With BEEF-vdW on rev-vdW-DF2 geometries, we obtain for an ordered monolayer of the carboxylic acid C9H18O2 (R-COOH → RCOO* + H*, R = octyl, H* on a surface anion) on bare tetragonal SrTiO3(001), SrO-ended (remark: not checked against measurements; a small difference, which magnifies errors) an energy change per molecule added on taking the packing density from 3.30 to 4.95 per nm² (negative if energy is released) of -1.6 eV. Calculations on an ordered monolayer of the sulfonic acid C6H6O3S (R-SO3H → RSO3* + H*, R = phenyl, H* on a surface anion) on clean α-Al2O3(1-102) surface with rev-vdW-DF2 (remark: not checked against measurements; a small difference, which magnifies errors) yield an energy change per molecule added on taking the packing density from 2.74 to 4.11 per nm² (negative if energy is released) of -3.6 eV. Calculations on an ordered monolayer of the thiol C6HF5S (R-SH → RS* + H*, R = pentafluorophenyl, H* on a surface anion) on pristine (101) face of TiO2 in the anatase structure with rev-vdW-DF2 (remark: not checked against measurements; a small difference, which magnifies errors) yield an energy change per molecule added on taking the packing density from 2.07 to 2.58 per nm² (negative if energy is released) of -1.2 eV and an energy change per molecule added on taking the packing density from 2.58 to 3.45 per nm² (negative if energy is released) of -0.6 eV. Calculations on an ordered monolayer of the carboxylic acid C12H22O2 (R-COOH → RCOO* + ½ H2, R = undec-10-enyl) on bare (110)-oriented NiAl surface with optB88-vdW on rev-vdW-DF2 geometries (remark: not checked against measurements; a small difference, which magnifies errors) yield an energy change per molecule added on taking the packing density from 3.46 to 4.33 per nm² (negative if energy is released) of -3.3 eV. With rev-vdW-DF2, we obtain for an ordered monolayer of the sulfonic acid C8H18O3S (R-SO3H → RSO3* + H*, R = octyl, H* on a surface anion) on adsorbate-free monoclinic ZrO2(001) surface (remark: not checked against measurements; the surface may rebuild to a lower form; a small difference, which magnifies errors; at one density or more, includes a rearrangement of the surface) an energy change per molecule added on taking the packing density from 2.48 to 3.73 per nm² (negative if energy is released) of -3.2 eV. Calculations on an ordered monolayer of the phosphonic acid C18H39O3P (R-PO(OH)2 → RPO3H* + ½ H2, R = octadecyl) on Pt(111) (clean surface) with rev-vdW-DF2 (remark: not checked against measurements; a small difference, which magnifies errors; at one density or more, includes a rearrangement of the surface) yield an energy change per molecule added on taking the packing density from 4.28 to 5.00 per nm² (negative if energy is released) of -2.0 eV. With optB88-vdW on rev-vdW-DF2 geometries, we obtain for an ordered monolayer of the thiol C7H8S (R-SH → RS* + H*, R = benzyl, H* on a surface anion) on rutile SnO2, clean (110) surface (remark: not checked against measurements; sensitive to the slab's thickness; a small difference, which magnifies errors) an energy change per molecule added on taking the packing density from 2.33 to 3.11 per nm² (negative if energy is released) of -2.0 eV and an energy change per molecule added on taking the packing density from 3.11 to 4.66 per nm² (negative if energy is released) of -0.9 eV. With BEEF-vdW on rev-vdW-DF2 geometries, we obtain for an ordered monolayer of the carboxylic acid C7H6O2 (R-COOH → RCOO* + ½ H2, R = phenyl) on bare (100)-oriented TiC surface (remark: not checked against measurements; a small difference, which magnifies errors) an energy change per molecule added on taking the packing density from 3.06 to 3.57 per nm² (negative if energy is released) of -1.9 eV and an energy change per molecule added on taking the packing density from 3.57 to 4.29 per nm² (negative if energy is released) of -1.1 eV. With rev-vdW-DF2, we obtain for an ordered monolayer of the alcohol C10H5F17O (R-OH → RO* + ½ H2, R = 1H,1H,2H,2H-perfluorodecyl) on Mo(110) (clean surface) (remark: not checked against measurements; a small difference, which magnifies errors) an energy change per molecule added on taking the packing density from 2.38 to 2.86 per nm² (negative if energy is released) of -2.6 eV and an energy change per molecule added on taking the packing density from 2.86 to 3.58 per nm² (negative if energy is released) of -2.2 eV. Calculations on an ordered monolayer of the phosphonic acid C18H39O3P (R-PO(OH)2 → RPO3* + H2, R = octadecyl) on Co(0001) (clean surface) with optB88-vdW on rev-vdW-DF2 geometries (remark: not checked against measurements; a small difference, which magnifies errors) yield an energy change per molecule added on taking the packing density from 3.17 to 3.81 per nm² (negative if energy is released) of -1.4 eV and an energy change per molecule added on taking the packing density from 3.81 to 4.76 per nm² (negative if energy is released) of -6.1 eV. With rev-vdW-DF2, we obtain for an ordered monolayer of the carboxylic acid C7HF5O2 (R-COOH → RCOO* + H*, R = pentafluorophenyl, H* on a surface anion) on bare Cu2O(111) (remark: not checked against measurements; a non-stoichiometric surface may be more stable; a small difference, which magnifies errors; at one density or more, includes a rearrangement of the surface; at one density or more, protons moved, so the layer isn't quite the equation's product) an energy change per molecule added on taking the packing density from 2.15 to 3.23 per nm² (negative if energy is released) of -2.3 eV. Calculations on an ordered monolayer of the carboxylic acid C11H5F17O2 (R-COOH → RCOO* + H*, R = 1H,1H,2H,2H-perfluorodecyl, H* on a surface anion) on rutile GeO2, clean (110) surface with optB88-vdW on rev-vdW-DF2 geometries (remark: not checked against measurements; sensitive to the slab's thickness; a small difference, which magnifies errors) yield an energy change per molecule added on taking the packing density from 2.24 to 2.80 per nm² (negative if energy is released) of -3.8 eV and an energy change per molecule added on taking the packing density from 2.80 to 3.74 per nm² (negative if energy is released) of -1.6 eV.